First-principles data

Compound; Space group; Case; Method; Remark; Result
sapphire (Al2O3); -; Ca-Ca pair (Ca_Al–Ca_Al), charge -1, spin 1/2, about C1 symmetry, nucleus: O with 2 Al at 1.85 to 1.92 Å and 2 Ca at 2.12 to 2.22 Å, with the most spin; PBEsol on HSE06 geometries; -; "isotropic ¹⁷O hyperfine coupling a -44.4 MHz; axial ¹⁷O hyperfine coupling b (A∥ = a + 2b) -65.8 MHz; quadrupole coupling eQVzz/h of ¹⁷O -6.47 MHz; net spin on the atom (in its Voronoi cell) 0.416 electrons"
TaN; P-6m2, hexagonal; Ca substituting for Ta, chemical-potential range limited by precipitation of the pure elements or by vacancies forming spontaneously, without other compounds as competing phases; PBEsol on r²SCAN geometries; "not checked against measurements; a structure wasn't relaxed in its final electronic state"; "solution energy (Ta-rich, Ca from bulk Ca) 2.78 eV; solution energy (N-rich, Ca from bulk Ca) 0.11 eV"
reaction Ti(N(CH3)2)2Cl2* → Ti(N(CH3)2)2Cl* + Cl* on Al-terminated Al3Ti(110) precovered with 8.6 Cl per nm²; -; supercell area of 1.4 nm²; harmonic transition-state theory on optB88-vdW//rev-vdW-DF2; "the same calculation in rev-vdW-DF2 missed its lab check on clean surfaces' barriers; the surface itself rearranges; the layer rearranges into a higher form than its reference, and a lower one may exist; may include a further rebuilding of the surface; the layer is metastable; only an estimate, as no saddle converged; may be too fast, as any rise to the separated fragments isn't counted"; "log10 of the forward rate constant in s⁻¹ (200 °C) -6.0; log10 of the forward rate constant in s⁻¹ (300 °C) -2.8; log10 of the forward rate constant in s⁻¹ (400 °C) -0.6; log10 of the reaction probability per collision from the gas (300 °C, if the layer doesn't block it) -13.5"
monoclinic ZrO2; P2_1/c, monoclinic; Tc substituting for Zr, charge -3, spin 1, about C1 symmetry, nucleus: O with 1 Tc at 1.98 Å and 2 Zr at 1.99 to 2.11 Å, 1.98 Å from the atom with the most spin; DFT-HSE06; "this charge is never the stable one; the ground state is unsure"; net p spin on the atom (in its PAW sphere) 0.046 electrons
the reaction Ir(C2H4)2(Cp)* → Ir(C2H4)(Cp)* + C2H4* on Ir(211) precovered with 5.5 H per nm²; -; 1.82 nm² cell; harmonic transition-state theory on optB88-vdW//rev-vdW-DF2; "the same calculation in rev-vdW-DF2 missed its lab check on clean surfaces' barriers; an adsorbate's ring lies on the surface, and has nearly left its metal; may be too fast, as any rise to the separated fragments isn't counted"; "log10 of the forward rate constant in s⁻¹ (200 °C) 8.9; log10 of the forward rate constant in s⁻¹ (300 °C) 9.7; log10 of the forward rate constant in s⁻¹ (400 °C) 10.2"
H at the Σ3 (112)[1-10] symmetric tilt grain boundary (coherent twin) in bcc W; -; 1.36 solute atoms per nm²; DFT-PBEsol; the same calculation in r2SCAN missed its lab check; segregation energy from its most stable site in bulk W (negative if bound) (most stable site) -0.67 eV
CH3I* → CH3* + I* step on a η2-CuAl(001) slab with Al/Cu termination, Miller indices referred to axes b < c < a; -; -; harmonic transition-state theory on optB88-vdW//rev-vdW-DF2; the same calculation in rev-vdW-DF2 missed its lab check on barriers; "log10 of the forward rate constant in s⁻¹ (200 °C) 8.0; log10 of the forward rate constant in s⁻¹ (300 °C) 8.7; log10 of the forward rate constant in s⁻¹ (400 °C) 9.2; log10 of the backward rate constant in s⁻¹ (300 °C, per site at unit coverages) -9.3; log10 of the reaction probability per collision from the gas (300 °C) -0.8"
C; Fd-3m, cubic; N-Be pair (N_C–Be_C), charge 0, spin 1/2, about Cs symmetry, nucleus: C with 3 C at 1.49 to 1.51 Å and 1 Be at 1.77 Å, with the most spin; r²SCAN on HSE06 geometries; in a test radical the isotropic part was over 25% off the all-electron value; "isotropic ¹³C hyperfine coupling a 87.5 MHz; axial ¹³C hyperfine coupling b (A∥ = a + 2b) 39.1 MHz"
clean NiAl(110); -; ordered monolayer of the carboxylic acid C12H24O2 (R-COOH → RCOO* + ½ H2, R = undecyl), areal density 4.33 nm⁻², 1-molecule supercell; r²SCAN+rVV10 on rev-vdW-DF2 geometries; not checked against measurements; "reaction energy per molecule (from the uncoated surface and the gas, negative if favourable) -2.34 eV; work function of the uncoated surface 4.90 eV"
bilayer of WSiGeN4 (N-Si-N-W-N-Ge-N from the bottom) in AbBcBbA BcCaCcB stacking; -; stacking written from the bottom layer up, anion sites capitalized; DFT (LDA); not checked against measurements; "valence band maximum relative to the vacuum above -5.673 eV; conduction band minimum relative to the vacuum above -4.419 eV"
β-Si3N4(0001) with 6.0 Si-H and 6.0 NH per nm²; -; "O atom (bonded to Si of the surface; accepting an H bond from N) of reacted O3 (split into OH (with H from the slab, on Si), O (on Si) and O (on N)), θ = 0.67 nm⁻²"; r²SCAN+rVV10; other products may be lower; "bond length O-Si (to the surface) 1.61 Å; hydrogen-bond length from H to its acceptor (accepted from N) 2.07 Å; height above the adsorbate-free surface's top heavy atom 1.2 Å"
VSi2; P6_222, hexagonal; bound N–vacancy pair, with the vacancy on the V site,, N coordinated by 4 Si, vacancy formation energy included, N referenced to N2 gas and removed V to elemental V; r²SCAN+rVV10 on rescaled r²SCAN geometries; not checked against measurements; "solution energy (without zero-point energy) 4.25 eV; solution energy (with zero-point energy from r2SCAN) 4.26 eV"